Computed values

amorphous Al<sub>2</sub>O<sub>3</sub> with no surface termination, recoil ejection of Al from the surface, Al sitting 1.23 Å below the top atom, 4-fold coordinated to substrate O, one run after a 19.55 eV kick straight out along the normal, lateral cell area 1.11 nm², 0 K
functional: r²SCAN molecular dynamics
remark: a learned potential made the glass
instantaneous E<sub>k</sub> of Al in the surface-normal direction at 4.62 fs: 18.00 eV
instantaneous E<sub>k</sub> of Al in the surface-normal direction at 9.54 fs: 15.10 eV
instantaneous E<sub>k</sub> of Al in the surface-normal direction at 14.04 fs: 12.39 eV
instantaneous E<sub>k</sub> of Al in the surface-normal direction at 20.08 fs: 9.33 eV
instantaneous E<sub>k</sub> of Al in the surface-normal direction at 27.04 fs: 7.37 eV
instantaneous E<sub>k</sub> of Al in the surface-normal direction at 33.41 fs: 6.31 eV

monoclinic ZrO<sub>2</sub>(-111) ALD starting surface with 4.5 bridging hydroxyls (OH) per nm², reaction O-H* + AlMe2Cl → O-AlMeCl* + CH4 (first ligand exchange), 1.33 nm² surface cell
functional: RPBE//r²SCAN+rVV10
remark: r2SCAN+rVV10 missed its lab check on barriers; a lower path may exist
surface reaction barrier from the adsorbed reactant, E<sub>act</sub>: 0.89 eV